Computed values

| formula | case | functional | remark | result |
|---|---|---|---|---|
| corundum (alumina) | complex of a C atom occupying an Al lattice site and a N atom occupying an O lattice site (C_Al–N_O), charge -1, spin 1/2, about C1 symmetry, nucleus: Al with 5 O at 1.87 to 1.99 Å and 1 N at 2.01 Å, 2.87 Å from the atom with the most spin | HSE06 | this charge is never the stable one; the sign means little, as η is near 1 | ²⁷Al quadrupolar coupling constant -3.34 MHz; asymmetry parameter of the electric-field-gradient (EFG) tensor 0.90 |
| AlN (aluminum nitride) | complex of an O atom occupying a N lattice site and the Al vacancy (O_N–V_Al), charge -1, spin 1/2, about C1 symmetry, nucleus: Al with 4 N at 1.86 to 1.89 Å, 1.86 Å from the atom with the most spin | DD-PBE0 on HSE06 geometries | - | ²⁷Al quadrupolar coupling constant 2.79 MHz; atomic spin population (Voronoi partitioning) 0.001 electrons |